Task: estimate the rev-vdW-DF2 result for the reaction Mo(CH2CHCH2)Cp(CO)2* → Mo(CH2CHCH2)Cp(CO)* + CO* on Mo(110) precovered with 1.7 (Cp) per nm² (1.75 nm² cell).
Answer: Mo-C distance in the transition state (breaking bond) 3.01 Å, magnitude of the transition state's imaginary frequency (rigid slab) 83 cm-1, net Bader charge on the adsorbate in the transition state -2.88 e and zero-point correction to the forward barrier 0.00 eV